{"formula": "LiZnPTeSe3", "sg": "P1, No. 1", "xc": "HSEsol", "theoretical band gap [eV]": 1.92}
{"formula": "w-BN", "sg": "P63mc", "case": "(10-10) surface, 11.0 Å film", "xc": "RPBE", "ionization energy [eV]": 6.33}